Heusler AlZr2Ti (fixed HfZr2Al cell) was studied in rSCAN, where its magnetic moment equals 0.6 μ_B/atom.